Simulation summary

crystal & symmetry & functional & result \\
\hline
hexagonal Bi3Ti5Zn & No. 193 & PBEsol & mean linear thermal expansion coefficient at 300 K (full QHA, PBEsol) 12.5 ppm/°C; fraction of the positive thermal expansion canceled by negative-Grüneisen modes at 300 K (PBEsol) 0.0 %; mismatch of mean αL(300 K) with 21 × 10⁻⁶ K⁻¹ (DFT-PBEsol) 9.2 ppm/°C \\
tetragonal H4Ni4Sc & No. 87 & PBEsol, fully quasi-harmonic & mean linear thermal expansion coefficient at 300 K (full QHA, PBEsol) 16.2 ppm/°C \\